Q: What does HSE give for ordered CsKTe0.25Se0.75 (space group I4mm)?
A: The energy of mixing from CsKSe and CsKTe in the P4/nmm structure is 6.238 meV/atom.